According to DFT-LDA, SbInF6 (R-3) (remark: doubtful: it relaxed to a cell whose proportions differ from the given one's by over 8%) has a hole effective mass (harmonic mean over directions) of 2.012 m_0, a Hill shear modulus of 15.55 GPa, a VRH-averaged elastic modulus E of 43.08 GPa, a C11 of 79.63 GPa, a C12 of 51.91 GPa and a C13 of 55.51 GPa.

At the r²SCAN level, ScC3O6H3 (R3m) (remark: doubtful) shows a hole effective mass (harmonic mean over directions) of 1.474 m_0.

At the LMBJ level, MgB2Te4 (I4/m) shows a hole effective mass (harmonic mean over directions) of 0.467 m_0.

According to r²SCAN, Ba3HfTi2O9 (Amm2) (remark: doubtful) has a hole effective mass (harmonic mean over directions) of 1.445 m_0.